## SnGeSi$_6$ [P3m1]
PBEsol results
calculated energy gap: 0.00 eV

## MgGa$_2$GeN$_4$ [I-42m], keeping the MgAl$_2$GeN$_4$ lattice
PBEsol results
calculated energy gap: 2.42 eV

## chalcopyrite ZnGeAs$_2$ [I-42d]
LC-ωPBE results
calculated energy gap: 5.80 eV
observed: band gap 1.15 eV

## Ga$_3$AlSbAs$_3$ [Amm2]
GW (G0W0 from HSE06) results
calculated energy gap: 0.92 eV

## η-Mn3N2 [I4/mmm], +1.5% biaxial strain in the (001) plane
PBEsol results
calculated energy gap: 0.00 eV

## TiVC [Cmmm]
HSE06 results
calculated energy gap: 0.00 eV

## ZrTiNi$_4$Si$_4$ [Cmmm]
HISS results
calculated energy gap: 0.00 eV

## BeHg$_2$Cd$_2$S$_5$ [Imm2]
r²SCAN-L results
calculated energy gap: 0.67 eV

## Sb$_2$Se$_2$Te [R-3m], -3% [0001] uniaxial strain, lateral dimensions fixed
HSE06+D3(BJ) results
calculated energy gap: 0.38 eV

## VSe$_4$ [P4/mcc], keeping the NbSe$_4$ lattice
LDA results
calculated energy gap: 0.00 eV

## Mg$_2$Ge$_4$TeS$_2$Se$_3$ [Cm]
HSE06 results
calculated energy gap: 0.84 eV

## TiIrBi [F-43m], at a pressure of 2 GPa
HISS results
calculated energy gap: 1.84 eV

## SrGa$_2$B$_2$N [I4/mmm]
AM05 results
calculated energy gap: 0.00 eV

## SrTiF$_6$ [Fm-3m]
M08-HX results
calculated energy gap: 11.23 eV

## Cd$_2$Zn$_4$S$_5$Se [R3m]
TASK results
calculated energy gap: 2.82 eV

## MgZn$_4$O$_5$ [I-4]
HSE12s results
calculated energy gap: 3.33 eV
observed: Zn0.8Mg0.2O (alloy, wurtzite, P63mc): optical gap 3.75 eV (film, 300 K, nominal composition, Mg fraction 0.1725 by EDX, Tauc plot of absorption)